1. the reaction Al(N(CH3)2)Cl2* → AlCl2* + N(CH3)2* on Al/Co-terminated CoAl(110): r2SCAN+rVV10//rev-vdW-DF2 (remark: this method puts whole depositions too far uphill; the slab's lower magnetic state isn't used) ΔE$_r$ (each adsorbed species calculated separately) 0.08 eV
2. gas-phase dissociation ZnMe(CH2tBu) → Zn(CH2tBu) + CH3: ωB97M-V//ωB97X-D3(BJ) (remark: not checked against measurements) D_0 3.14 eV
3. 2-atom W cluster on β-Si3N4(0001) with 6.0 Si-H and 6.0 NH per nm², most stable isomer identified, with any surface reaction: rev-vdW-DF2 (remark: the same calculation in r2SCAN+rVV10 missed its lab check; it reacts with the surface, and a lower structure may well be missing) energy released per atom when isolated adatoms aggregate into the cluster (positive if exothermic) 1.48 eV, ΔE per atom relative to bulk metal 3.99 eV, cohesive energy per atom of the adsorbed cluster, including its bonding to the surface, vs. free atoms (positive = bound) 4.74 eV
4. α-arsenic(III) selenide, Si interstitial defect (Si$_{i}$): DD-RSH-CAM (remark: a lower state may be missing; this method missed its lab check) charge-state transition level (2+/0) referenced to the VBM 0.91 eV, charge-state transition level (2+/0) under the CBM 1.27 eV
5. SiHCl$_3$ adspecies on the Si termination of CoSi$_2$(111): RPBE//rev-vdW-DF2 (remark: the same calculation in rev-vdW-DF2 missed its lab check) adsorption energy (negative values indicate binding) 0.22 eV, ΔE$_f$ (vs. HCl(g), SiH$_4$(g), H$_2$(g)) -1.92 eV
6. the gas-phase reaction MoHI3 → MoI2 + HI: ωB97M-V//PBE0-D3(BJ) (remark: not checked against measurements) enthalpy of reaction at 298 K 174.3 kJ mol⁻¹, free energy change ΔG for the reaction at 298 K, 1 bar 129 kJ mol⁻¹, free energy change ΔG for the reaction at 500 K, 1 bar 96 kJ mol⁻¹, free energy change ΔG for the reaction at 700 K, 1 bar 64 kJ mol⁻¹
7. the gas-phase dissociative ionization e⁻ + MoOCl(OH) → MoCl(OH) + O⁺ + 2 e⁻: PBE0-D3(BJ)//ωB97X-D3(BJ) (remark: not checked against measurements) thermochemical threshold E$_{th}$(0 K) 20.31 eV
8. α-Al2O3 (space group R-3c), C on Al's site next to interstitial O, charge -3: r2SCAN (remark: such values missed their lab check, which had only other elements) Al 2p E$_B$(defective) − E$_B$(pristine) in the initial-state picture for an atom 2.3 Å from the defect centre -1.92 eV, Al 2p E$_B$(defective) − E$_B$(pristine) in the initial-state picture for an atom 2.4 Å from the defect centre -0.65 eV, Al 2p E$_B$(defective) − E$_B$(pristine) in the initial-state picture for an atom 2.6 Å from the defect centre -0.93 eV, Al 2p E$_B$(defective) − E$_B$(pristine) in the initial-state picture for an atom 2.9 Å from the defect centre -1.84 eV, Al 2p E$_B$(defective) − E$_B$(pristine) in the initial-state picture for an atom 3.0 Å from the defect centre -0.86 eV
9. surface reaction CHCC(a) → CH(a) + C2(a) over Ni-terminated Ni$_2$Si(100) (δ phase, axes b < a < c): r2SCAN+rVV10//rev-vdW-DF2 (remark: the same calculation in rev-vdW-DF2 missed its lab check) activation energy from the adsorbed reactant 1.48 eV
10. ferroelectric Pca2_1 Hf$_{0.5}$Zr$_{0.5}$O$_2$(001) film sandwiched between B-terminated TiB$_2$(0001) electrodes under short-circuit conditions, 8 cation planes thick, ordered alloy, AlB2-type TiB2 strained to fit the film, abrupt single-domain model, polarization counted from cubic fluorite, at the interface that the polarization points toward: r2SCAN+rVV10 (remark: not checked against measurements; the film reconstructed here) interfacial Hf–Ti contact density (Hf in the film, Ti in the electrode) 2.5 per nm², shortest Hf(film)–Ti(electrode) distance 3.77 Å, average Hf(film)–Ti(electrode) bond length 3.79 Å
11. α-cristobalite SiO2(101) with 4.9 single silanols per nm², surface O atom (bonded to H and Si, and to Al of the adsorbate; level with the adsorbate-free surface's top heavy atom) beside the adsorbed product of the step O-AlMe(OiPr)* + H2O → O-Al(OH)(OiPr)* + CH4 (earlier: AlMe2(OiPr) monomer binds at O-H and loses Me as CH4), coverage 0.61 per nm²: r2SCAN on r2SCAN+rVV10 geometries (remark: the product may have lower forms) Q$_{Bader}$ of O (ground state) -1.51 e, net Bader charge of the core-ionized oxygen atom, core-hole charge included -1.05 e
12. monoclinic (P21/c) HfO2 with Gd on 12.5% of the cation sites, Si on 6.25% of the cation sites and compensating vacancies on 3.12% of the O sites, stress-free, one quasi-random Hf26Gd4Si2O62 cell: r2SCAN+rVV10 average AIM (Bader) charge of Gd 2.21 e, average AIM (Bader) charge of Hf 2.71 e, average AIM (Bader) charge of Si 3.30 e, average AIM (Bader) charge of O -1.39 e
13. Ru(0001)-p(2×2)-O (θ = 1/4, hcp sites), surface Ru atom (bonded to O and 9 Ru, and to F of the adsorbate; 1.2 Å below the adsorbate-free surface's top heavy atom; one of 3 alike) beside reacted SF4 (split into F3S (on Ru) and F (on Ru)), at a coverage of 0.99/nm²: r2SCAN+rVV10 (remark: other products may be lower) d(Ru–O) 2.02 Å, minimum Ru–Ru bond length 2.56 Å, maximum bond distance r$_{max}$(Ru–Ru) 2.86 Å, surface–adsorbate Ru–F bond length 2.26 Å
14. fluorine–nitrogen-vacancy complex in the vicinity of the Si(001)–Si$_3$N$_4$ interface, distance from interface 1 into the Si: 0.1 Å: HISS (remark: one site in one model; shallow levels aren't counted) stable defect charge at E$_F$ − E$_V$ = 0, with E$_V$ that of Si 2 e, stable charge state at the Si CBM 0.00 e
15. the first transition state in the aqueous oxidation of the Si-H bond of Si(GeH3)2(OH)-H (a cluster model of SiGe) by HO2⁻, 3 further explicit waters, etchant at 1 mol/L, multistep oxidation; at this point: Si-O forms: B3LYP-D4/C-PCM r(Si–H_leaving) 1.509 Å, imaginary frequency (absolute value) 97 cm⁻¹, r(Si–O, forming) 2.399 Å, attack angle relative to the bond to the leaving group 176 deg
16. the gas-phase reaction MoCpMe(CO)3 + SiH4 → MoCpH(CO)3 + SiH3Me: transition-state theory on CCSD(T)//PBE0-D3(BJ) (remark: not checked against measurements; oxidative addition wasn't searched) base-10 logarithm of the per-molecule reaction rate in s⁻¹ at 200 °C and p(co-reactant) = 100 Pa -20.2, base-10 logarithm of the per-molecule reaction rate in s⁻¹ at 300 °C and p(co-reactant) = 100 Pa -16.3, base-10 logarithm of the per-molecule reaction rate in s⁻¹ at 400 °C and p(co-reactant) = 100 Pa -13.5